Computed values

crystal	system	functional	magnesium–carbon distance (centre to ligand) [angstrom]	R_Mg–Si [angstrom]	θ(Cp-Mg-Si) [deg]
gaseous MgCp(SiMe3)	name: (cyclopentadienyl)(trimethylsilyl)magnesium	ωB97X-D3(BJ)	2.328	2.555	180